* gaseous Zn(OH)(Me-amd), name: (N,N'-dimethylacetamidinato)(hydroxo)zinc: ωB97M-V//ωB97X-D3(BJ) proportion of N 2p character in the vertically ionised molecular orbital 86 %, proportion of H 1s character in the vertically ionised molecular orbital 10 %, root-mean-square radius of the orbital emptied on vertical ionisation 1.8 Å
* gaseous SnH2(NMe2)2, name: bis(dimethylamido)dihydridotin: ωB97M-V//ωB97X-D3(BJ) proportion of N 2p character in the vertically ionised molecular orbital 72 %, proportion of H 1s character in the vertically ionised molecular orbital 21 %, root-mean-square radius of the orbital emptied on vertical ionisation 1.7 Å